{"compound": "hydrogen-terminated silicon (110) with one Si-H bond per top-layer atom", "system": "etch step (*Si)SiF3 + HF(g) + HF(g) → *SiH + HF(g) + SiF4(g) (HF breaking the last Si-Si back bond, with a second HF as the proton's relay; once the site has reacted with 2 HF), cell area 1.25 nm²", "method": "transition-state theory on r²SCAN+rVV10", "remark": "this method missed its lab check on barriers", "decadic logarithm of the barrier-crossing rate constant in s⁻¹ from the adsorbed state at 25 °C": -15.4, "decadic logarithm of the barrier-crossing rate constant in s⁻¹ from the adsorbed state at 250 °C": -3.1, "decadic logarithm of the barrier-crossing rate constant in s⁻¹ from the adsorbed state at 600 °C": 3.5}
{"compound": "hydrogen-covered silicon (001)-2×1 surface with a single subsurface germanium atom immediately under the reacting site", "system": "reaction H* + H* → H2(g) (recombinative desorption) at the two atoms of one dimer (Si-H and Si-H), 2.36 nm² supercell", "method": "transition-state theory on r²SCAN+rVV10", "remark": "this method missed its lab check on barriers", "log k (base 10, s⁻¹), 400 °C": -6.2, "log k (base 10, s⁻¹), 600 °C": -1.7, "log k (base 10, s⁻¹), 800 °C": 1.2, "log k (base 10, s⁻¹), 1000 °C": 3.1}
{"compound": "low-cristobalite SiO2(101) carrying 4.9 NH2 per 100 Å²", "system": "reaction N-H* + AlMe3 → N-AlMe2* + CH4 (first ligand exchange), cell area 1.63 nm²", "method": "transition-state theory on RPBE//r²SCAN+rVV10", "remark": "r2SCAN+rVV10 missed its lab check on barriers; the surface is metastable, as it has a lower form", "decadic logarithm of the unimolecular rate constant (s⁻¹) for reaction of the adsorbed complex at 100 °C": -3.0, "decadic logarithm of the unimolecular rate constant (s⁻¹) for reaction of the adsorbed complex at 200 °C": 0.1, "decadic logarithm of the unimolecular rate constant (s⁻¹) for reaction of the adsorbed complex at 300 °C": 2.2, "decadic logarithm of the unimolecular rate constant (s⁻¹) for reaction of the adsorbed complex at 400 °C": 3.6}
{"compound": "H-passivated GaN(0001), except at the reaction site", "system": "reaction CH3* + H* → CH2* + H2(g) (elimination from an adsorbed fragment; the group's H leaves with the other site's H) at two neighbouring top atoms (Ga-CH3 and Ga-H), θ(H) = 3/4, in-plane cell area 1.05 nm²", "method": "transition-state theory on rev-vdW-DF2//r²SCAN+rVV10", "remark": "not checked against measurements", "log k (base 10, s⁻¹), 700 °C": 0.3, "log k (base 10, s⁻¹), 900 °C": 2.3, "log k (base 10, s⁻¹), 1100 °C": 3.7}
{"compound": "otherwise clean 2×1-reconstructed Ge(001) under an in-plane strain of −1.5%", "system": "reaction H* + H* → H2(g) (recombinative desorption) at the two atoms of one dimer (Ge-H and Ge-H), 2.48 nm² supercell", "method": "transition-state theory on rev-vdW-DF2//r²SCAN+rVV10", "remark": "r2SCAN+rVV10 missed its lab check on barriers; a higher saddle may lie on the way; other bonds change too; the surface rearranged as it relaxed", "log k (base 10, s⁻¹), 300 °C": -0.6, "log k (base 10, s⁻¹), 400 °C": 1.5, "log k (base 10, s⁻¹), 500 °C": 3.1}
{"compound": "H-terminated 4H-SiC(0001) (except at the reaction site)", "system": "reaction CH3* + H* → CH4(g) (recombinative desorption) at two neighbouring top atoms (Si-CH3 and Si-H), cell area 0.98 nm²", "method": "transition-state theory on HSE06-D3(BJ)//r²SCAN+rVV10", "remark": "r2SCAN+rVV10 missed its lab check on barriers; a spin crossing wasn't calculated", "log10 of the first-order rate constant for barrier crossing in 1/s at 1100 °C": 1.1, "log10 of the first-order rate constant for barrier crossing in 1/s at 1350 °C": 3.0, "log10 of the first-order rate constant for barrier crossing in 1/s at 1600 °C": 4.5}
{"compound": "β-Si3N4(0001) with 6.0 surface NH2 and 6.0 surface NH species per square nanometre", "system": "reaction N-H* + WF6 → N-WF5* + HF (first ligand exchange), 1.50 nm² supercell", "method": "transition-state theory on r²SCAN+rVV10", "remark": "this method missed its lab check on barriers; other bonds change too", "log k (base 10, s⁻¹) referenced to the adsorbed state, T = 400 °C": 6.0}